Calculated properties

Crystal  Space group  Functional  Result
Cu3Nb4O13  P-1  DFT-r2SCAN  theoretical density 4.55 g cm⁻³; decomposition energy (negative if stable) 80 meV per atom; cohesive energy E_c 5.89 eV/atom
TiOS  P4/nmm  r2SCAN+rVV10  theoretical density 4.54 g cm⁻³; cohesive energy E_c 5.87 eV/atom